DFT results

formula, space group, functional, result
Sr2Pd6GaSn, "C2/m, No. 12", r2SCAN, Ga quadrupolar coupling magnitude 53.5 MHz; frequency of the uppermost Ga NQR line 26.8 MHz; principal EFG component Vzz at the Sn site -21.8 ×10²¹ V/m²; EFG asymmetry (Sn) 0.06
CsRb3Mg2Pb2, Pm, r2SCAN, Mg quadrupolar coupling magnitude 17.7 MHz; frequency of the uppermost Mg NQR line 5.30 MHz